Computed values

- ordered Cs$_{0.25}$Rb$_{0.25}$Li$_{0.5}$Br$_{0.5}$Cl$_{0.5}$ [Amm2]: PET-OMat-S (machine-learned potential) (remark: doubtful: the cell and its end members may not have kept one structure) E$_{mix}$ (ref. CsRbLi$_{2}$Br$_{4}$ and CsRbLi$_{2}$Cl$_{4}$, both Amm2) 17.84 meV per atom